Computed values

transition-state theory on optB88-vdW//r²SCAN+rVV10 predicts that the reaction [C6H6N]* + WOCl4 → Cl* + [C6H6N]WOCl3 at a full inhibitor layer of aniline (bound by aniline → C6H6N* + ½ H2; 4.5 per nm²) on bare TiN(100) slab (1.78 nm² supercell, gas pressure 10 Pa) (remark: not checked against measurements; from a constrained structure, not a true saddle; in the adsorbed product the ligand only bridges to the surface; other bonds change too; the top may be a constrained point on the way into the layer; with estimated vibrations) has a log10(k_−1/s⁻¹) for the reverse step at 400 °C of 4.5. transition-state theory on ωB97M-V//r²SCAN+rVV10 predicts that the reaction [C6H5N]H* + Y(MeCp)3 → [C6H5N]Y(MeCp)2* + MeCpH (Y(MeCp)3 = tris(methylcyclopentadienyl)yttrium) at a full inhibitor layer of aniline (bound by aniline + OH* → C6H6N* + H2O; 4.2 per nm²) on a-HfO2 with an OH site density of 6.7 sites/nm² (1.19 nm² supercell, gas pressure 10 Pa) (remark: not checked against measurements; from a constrained structure, not a true saddle; one patch of a glass that a learned potential made; with estimated vibrations) has a lg(k/s⁻¹) for the reaction starting from the adsorbed state, 250 °C of -23.8. r²SCAN+rVV10 gives the reaction O-H* + Cu(hfac)2 → O-Cu(hfac)* + Hhfac (Cu(hfac)2 = bis(hexafluoroacetylacetonato)copper) at a full inhibitor layer of (dimethylamino)trimethylsilane (bound by SiMe3(NMe2) + H* → SiC3H9* + C2H7N; 2.8 per nm²), less one molecule per cell, on a-SiO2 with an OH site density of 4.1 sites/nm² (cell footprint 1.45 nm²) (remark: an unconfirmed saddle; one patch of a glass that a learned potential made; the slab has a lower form) a d_short(H-O) of the reacting pairs at the TS of 1.06 Å, a max of the two reacting H-O distances at the TS of 1.49 Å, a shortest of the 3 reacting Cu–O distances at the transition state of 1.86 Å and a reacting copper–oxygen distance at the transition state, longest of 3 of 2.36 Å. transition-state theory on r²SCAN+rVV10 predicts that the reaction Hf(NMe2)4 → Hf(NMe2)3* + NMe2* (Hf(NMe2)4 = tetrakis(dimethylamido)hafnium) at a full inhibitor layer of pinacolborane (bound by HBpin → BC6H12O2* + ½ H2; 2.7 per nm²) on clean (110) facet of W (1.48 nm² supercell, gas pressure 10 Pa) (remark: not checked against measurements; from a constrained structure, not a true saddle; the final products' energy is unknown; the inhibitors move aside, over an unknown barrier; with estimated vibrations) has a log10 of the site-normalised net rate (s⁻¹) at 150 °C, parallel reactions not considered of -53.9, a log10 of the site-normalised net rate (s⁻¹) at 250 °C, parallel reactions not considered of -45.0 and a log10 of the site-normalised net rate (s⁻¹) at 350 °C, parallel reactions not considered of -38.8. optB88-vdW//r²SCAN+rVV10 gives the reaction Ru(EtCp)2 → C14H17Ru* + H* (by C-H scission; Ru(EtCp)2 = bis(ethylcyclopentadienyl)ruthenium) at a full inhibitor layer of (diethylamino)trimethylsilane (bound by SiMe3(NEt2) → SiC7H18N* + ½ H2; 1.9 per nm²), less one molecule per cell, on bare Ru(0001) (1.57 nm² cell) (remark: not checked against measurements; the inhibitors move aside, over an unknown barrier) a reaction energy to the adsorbed products, relative to the separated reactants of -2.02 eV.